Computed values

## wurtzite GaN, gallium vacancy, charge 0, spin 3/2, about C3v symmetry, nucleus: Ga with 4 N at 1.94 to 1.95 Å, 4.41 Å from the atom with the most spin, mean of 6 alike
r²SCAN on HSE06 geometries results
⁶⁹Ga quadrupolar coupling constant CQ: 2.29 MHz
spin-up minus spin-down electron count in the atom's Voronoi cell: 0.001 electrons